Calculations on tetrakis(dimethylamido)hafnium adsorbed on a full inhibitor layer of hexanethiol (bound by HexSH → C6H13S* + ½ H2; 6.1 per nm²), less one molecule per cell, on bare (111) face of copper (1.48 nm² supercell) with r2SCAN+rVV10 yield a minimum interatomic distance between H of the adsorbed molecule and C of the inhibitor layer of 2.76 Å, a z(Hf, precursor) − z(top heavy atom, undisturbed layer) of 3.3 Å and a Q_Bader(adsorbate) of 0.01 e.